Calculated properties

Ni2AgSi4 in R-3m by DFT (r2SCAN) -> plasma energy 5.56 eV, RMS Fermi velocity 8.76 ×10⁵ m/s, ρ$_{0λ}$ product 14.6 ×10⁻¹⁶ Ω m², lowest free-carrier plasma energy 3.26 eV, maximum Drude plasma frequency 6.41 eV, ρ × λ (best axis) 11.2 ×10⁻¹⁶ Ω m²
Ni1 Rh2 Ru1 in I4/mmm by DFT (r2SCAN) -> nearest-neighbour Ni–Ru distance 2.62 Å, closest Rh–Rh contact distance 2.62 Å
Fe1 Ga3 Hf4 in Pmm2 by DFT (r2SCAN) -> Fermi-level DOS including spin-orbit effects 0.61 per eV per atom
Ag1 Cu3 F12 Na4 in Im-3 by r²SCAN+U -> Ag 4d PDOS at E$_F$ (states/eV/Ag atom) 0.43, Cu 3d PDOS at E$_F$ (states/eV/Cu atom) 1.52, F 2p PDOS at E$_F$ (states/eV/F atom) 0.75
Te4 Tl5 U1 in C2/m by r²SCAN+rVV10 -> magnitude of the U spin magnetic moment with spin-orbit coupling 2.42 Bohr magnetons
La2Cu4AsP3 in P-4m2 by DFT (r2SCAN) -> enthalpy of formation -0.78 eV/atom
Cd1 Mg1 Te2 in P3m1 by r²SCAN+rVV10 -> EFG V$_{zz}$ (Mg) 1.37 ×10²¹ V/m², asymmetry parameter of the electric field gradient at Mg 0.00, magnitude of e²qQ/h at the Mg site 6.60 MHz, Mg NQR frequency ν$_{NQR}$ (highest line) 1.98 MHz, EFG V$_{zz}$ (Cd) -6.44 ×10²¹ V/m², asymmetry parameter of the electric field gradient at Cd 0.00
Rb2SrCdBi2 in Pmc21 by r²SCAN+rVV10 -> EFG V$_{zz}$ (Sr) 1.80 ×10²¹ V/m², asymmetry parameter of the electric field gradient at Sr 0.18, magnitude of e²qQ/h at the Sr site 13.3 MHz, Sr NQR frequency ν$_{NQR}$ (highest line) 2.21 MHz, EFG V$_{zz}$ (Cd) -3.70 ×10²¹ V/m², asymmetry parameter of the electric field gradient at Cd 0.96